DFT results

Within LDA on r2SCAN+rVV10 geometries, an unsupported 3-cation-layer Hf<sub>0.5</sub>Zr<sub>0.5</sub>O<sub>2</sub> (011) slab cleaved from the antipolar Pbca phase (10.0 x 5.2 x 5.1 Å reference cell for hkl, interleaved Hf and Zr planes, uncovered surfaces) (remark: not checked against measurements; the film left that phase as it relaxed, and what it became depends on the search) is found to have a slab energy in excess of the bulk crystal divided by the total area of both surfaces of 1.665 J/m^2, a total energy relative to the bulk m-phase (P21/c) of 1291.9 meV per cation and an absolute value of the vacuum-level discontinuity across the film of 0.58 eV.
Within PBEsol on r2SCAN+rVV10 geometries, a Pca2_1 ZrO<sub>2</sub> (001) slab in vacuum (6 cation layers) (polar c axis, 2 H<sub>2</sub>O adsorbed on each surface per 27 Å² cell, surfaces labeled by the as-cut polarization) (remark: not checked against measurements; the film left that phase as it relaxed, and what it became depends on the search) is found to have a surface excess energy per unit area relative to the parent crystal and gaseous H<sub>2</sub>O at 0 K, averaged over both sides of -0.257 J/m^2 and an E − E<sub>ref</sub> (ref.: bulk monoclinic P21/c with isolated H<sub>2</sub>O at 0 K) of -19.1 meV per cation.
Within r2SCAN+rVV10, a Pca2_1 HfO<sub>2</sub> (001) slab in vacuum (6 cation layers) (polar c axis, 2 HF adsorbed on each surface per 26 Å² cell, surfaces labeled by the as-cut polarization) (remark: not checked against measurements; the film left that phase as it relaxed, and what it became depends on the search) is found to have a surface excess energy per unit area relative to the parent crystal and gaseous HF at 0 K, averaged over both sides of -0.988 J/m^2 and an E − E<sub>ref</sub> (ref.: bulk monoclinic P21/c with isolated HF at 0 K) of -224.6 meV per cation.